Compound & Space group & System & Functional & Result \\
\hline
FeCoNi$_{5}$ & R3m, rhombohedral & - & r2SCAN & density of states within about 0.2 eV of the Fermi energy 0.963 states/eV per atom; spin polarization P close to the Fermi level -71.11 %; highest spin magnetic moment among all atomic sites 2.824 μB \\
NiAl2S4 & C2/m & on the lattice of NiCr2S4 & HSE06 & density of states within about 0.2 eV of the Fermi energy 0.272 states/eV per atom \\